Simulation summary

## tetragonal Ni12AgSb3 (P4/mmm, tetragonal)
r2SCAN results
spin contribution to the total magnetic moment with SOC: 1.36 μB per formula unit

## tetragonal Ba2LaTeO6 (I4/m, tetragonal)
r2SCAN results
spin contribution to the total magnetic moment with SOC: 0.74 μB per formula unit

## tetragonal Eu4Sb2O (I4/mmm, tetragonal)
r2SCAN+rVV10 results
spin contribution to the total magnetic moment with SOC: 27.90 μB per formula unit

## orthorhombic La5Sn2Si2 (Cmce, orthorhombic)
r2SCAN results
spin contribution to the total magnetic moment with SOC: 1.03 μB per formula unit

## triclinic W2O2(PO4)(P2O7) (P-1, triclinic)
r2SCAN+U results
spin contribution to the total magnetic moment with SOC: 0.98 μB per formula unit

## orthorhombic Sc2Sn (Cmcm, orthorhombic)
r2SCAN results
spin contribution to the total magnetic moment with SOC: 0.24 μB per formula unit

## rhombohedral CaHf2Ni9 (R-3m, rhombohedral)
r2SCAN results
spin contribution to the total magnetic moment with SOC: 1.38 μB per formula unit

## CaCu5-type ThNi5
r2SCAN results
spin contribution to the total magnetic moment with SOC: 1.22 μB per formula unit

## Ba4Au (I41/amd)
r2SCAN results
spin contribution to the total magnetic moment with SOC: 0.39 μB per formula unit

## monoclinic Mn3Rh2Te8 (C2/m, monoclinic)
r2SCAN+rVV10 results
spin contribution to the total magnetic moment with SOC: 11.29 μB per formula unit

## orthorhombic Cu2PaF8 (Fmm2, orthorhombic)
r2SCAN+U results
spin contribution to the total magnetic moment with SOC: 1.00 μB per formula unit

## tetragonal Ag2AlSnSe4 (I-4, tetragonal)
r2SCAN+rVV10 results
spin contribution to the total magnetic moment with SOC: 0.79 μB per formula unit

## monoclinic Ba4PdSI2 (P2/m, monoclinic)
r2SCAN+rVV10 results
spin contribution to the total magnetic moment with SOC: 1.45 μB per formula unit

## triclinic La3Np2O10 (P-1, triclinic)
r2SCAN+U results
spin contribution to the total magnetic moment with SOC: 2.81 μB per formula unit

## monoclinic Co3TeO8 (C2/c, monoclinic)
r2SCAN+U+rVV10 results
spin contribution to the total magnetic moment with SOC: 1.00 μB per formula unit

## cubic Co10B3Sb (Fm-3m, cubic)
r2SCAN results
spin contribution to the total magnetic moment with SOC: 10.65 μB per formula unit